Formula; Symmetry; Case; Method; Remark; Result
Pd4Se; #114; -; HSE06; -; lowest zone-center optical phonon frequency (negative if imaginary) 65.90 1/cm
MnNiO2; #65; at a pressure of 8 GPa; PBEsol; -; lowest zone-center optical phonon frequency (negative if imaginary) -125.9 1/cm
Cu2SnS3; Imm2; at 6 GPa; r2SCAN; -; average DOS within approximately ±0.2 eV of the Fermi level 0.025 states/eV per atom
Na2H2ClF3; Pm; -; PBEsol; -; lowest zone-center optical phonon frequency (negative if imaginary) 57.81 1/cm
Rb2HOBr; P21/m; -; r2SCAN; -; ε(0) 5.8
ScIn2GaN4; C2/m; -1.5% biaxial strain in the (010) plane; PBEsol; -; atomic volume 11.2 Å³ per atom
RuCo3; R-3m; -; SevenNet-l3i5 (machine-learned potential); -; formation energy from the elements 0.12 eV/atom
CrRh4CuGa2; #123; at a pressure of 10 GPa; r2SCAN; -; net magnetic moment μ 0.00 μ_B/atom
MgScHf; P4/nmm; -; r2SCAN; -; atomic volume 22.9 Å³ per atom
orthorhombic platinum silicide; -; -; HSE06; -; average DOS within approximately ±0.4 eV of the Fermi level 0.203 states/eV per atom
Rb2CsRhF6; #225; -; PBEsol; without LO-TO splitting; highest optical phonon frequency at Γ 544 1/cm
BaAgIn2; #160; -; PET-OMAD-S (machine-learned potential); without LO-TO splitting; highest optical phonon frequency at Γ 150 1/cm
AlSbO4 (aluminum antimonate); #13; -; AK13; -; "relative permittivity ε_r (electronic contribution, averaged over directions) 3.582; direction-averaged n(0) 1.893"
FrRbSe3S; #8; -; SG4; -; atomic volume 32.5 Å³ per atom
Mg2Cd3S3Te2; R3m; -; r2SCAN; -; effective mass of electrons 0.19 m_e
V3B4; Immm; on the lattice of Mo3B4; LDA; -; average DOS within approximately ±0.2 eV of the Fermi level 0.505 states/eV per atom
NbRuNiAl; #119; at a pressure of 2 GPa; PBEsol; -; lowest zone-center optical phonon frequency (negative if imaginary) 158.7 1/cm
Na2SnZrSe4; #10; -; r2SCAN; -; lowest zone-center optical phonon frequency (negative if imaginary) 56.77 1/cm
ordered In0.25Ga0.5Al0.25As; #160; -; GFN1-xTB (tight binding); -; lowest zone-center optical phonon frequency (negative if imaginary) 23.22 1/cm
Li2BeSnS4; I-4; -; rMGGAC; doubtful; effective mass of electrons 0.61 m_e
YAl2ScO6; #1; -; SevenNet-0 (machine-learned potential); -; atomic volume 11.5 Å³ per atom
Cs3RbHFBr2; Pm; -; PBEsol; -; "polycrystalline shear wave velocity 1.081 km s⁻¹; θ_D from elastic constants 110.2 K"
In3Ga2P3Sb2; R3m; +2% uniaxial strain along [1-100]; PBEsol0+SOC; -; atomic volume 26.4 Å³ per atom
Ba2IrNiO6; #225; -; rev-vdW-DF2+SOC; -; net magnetic moment μ 0.43 μ_B/atom
chalcopyrite GaAlAs2; I-42d; -; LDA; -; atomic volume 22.4 Å³ per atom
RuCuAl2; #186; -; LAK; -; atomic volume 14.7 Å³ per atom
La2Ru4ZnSi3; P-4m2; -; r2SCAN; -; "theoretical density 7.781 g/cm3; average nearest-neighbor distance ⟨d_NN⟩ 2.590 Å; unit-cell edge length a 4.281 Å; cell parameter along the c axis 9.686 Å; average distance from the Si site to the atoms in its nearest-neighbour shell 2.441 Å"
ZrSnS2Te2; #156; -1.5% [11-20] uniaxial strain; rVV10; -; "average DOS within approximately ±0.2 eV of the Fermi level 0.286 states/eV per atom; E(ε) − E(0) 1.398 meV per atom; uniaxial stress σ (positive in tension) -0.917 GPa"
CoPdNi4; #65; under biaxial strain of +0.75% in the (001) plane; PBEsol; -; calculated bandgap energy 0.00 eV
PtNiCuAl3; P4mm; -; PBEsol; -; lowest zone-center optical phonon frequency (negative if imaginary) 88.57 1/cm
ordered VCoSi0.25Ge0.75; #215; at a pressure of 16 GPa; HSE06; -; calculated bandgap energy 1.57 eV
TiSnO4; #119; -; CAM-B3LYP; doubtful: it includes the strain energy of another functional's geometry; enthalpy of mixing ΔH_mix from the I41/amd end members TiO2 and SnO2 39.67 meV per atom